Calculated properties

(111)Si/SiO2 structure, Si atom (bonded to 1 O at 1.62 Å, 1 H at 1.65 Å and 2 Si at 2.31 to 2.32 Å; bonded to the added H; 0.6 Å into the Si from the interface) at interstitial H (charge +1; 0.7 Å into the Si from the interface) in a stack by HSE06 ΔSCF (remark: atoms' shifts narrowly missed their lab check; one small model of the interface; the frozen core made Si's shifts 12% too large in test molecules) → defect-induced shift in the Si 2p binding energy of the same atom 1.17 eV